Simulation summary

We ran PBEsol ΔSCF on HSE06 geometries on an O atom (bonded to 2 Si at 1.59 to 1.67 Å with an angle of 144°; 1.6 Å from the defect's centre; 0.2 Å into the Si from the interface) at a Si dangling bond (backed by two Si and one O) (charge +1; 1.1 Å into the Si from the interface) in a stack of Si(001) with an overlayer of HfO2 (remark: atoms' shifts narrowly missed their lab check; one small model of the interface; includes this model's interface dipole) and found that its ΔEB(O 1s) referenced to the average line position inside the a-HfO2 layer without the defect is 1.09 eV, its O 1s core-level shift in the initial-state approximation, relative to the average for atoms inside the amorphous HfO2 in the absence of the defect is 1.20 eV and its O 1s CLS, screening part (ref. mean line inside defect-free a-HfO2) is -0.11 eV.
We ran hybrid DFT (HSE06) on a Sc interstitial (Sc_i) in diamond cubic Si in Fd-3m, no. 227 (charge +1, spin 1, about C3v symmetry, nucleus: Si with 4 Si at 2.35 to 2.36 Å, 4.53 Å from the atom with the most spin, mean of 6 alike) (remark: the ground state is unsure; the isotropic part lacks core polarization) and found that its smallest-magnitude principal value of the ²⁹Si hyperfine tensor is -12.1 MHz, its median-magnitude eigenvalue of A(²⁹Si) is -12.2 MHz and its largest-magnitude principal value of the ²⁹Si hyperfine tensor is -12.7 MHz.
When gaseous RuI2(CO)4 (name: tetracarbonyldiiodoruthenium) is calculated with ωB97X-D3(BJ), the ∠(C–Ru–I)_max is 177 deg and the θ(I–Ru–I) is 92 deg.
We ran HSE06 (relaxed in HSE06) on amorphous InGaZnO4 with one added water molecule (intact or forming two hydroxyl groups) (at a site beside a void where it rests at charge 0 as two hydroxyls, with O bonded to Zn at 2.09 Å, In at 2.16 Å, In at 2.56 Å, and O bonded to In at 2.16 Å, In at 2.18 Å) (remark: a learned potential made the glass; not checked against measurements, and a related check on crystals missed; one site in one model) and found that its E(2 OH) − E(intact molecule) is -0.21 eV.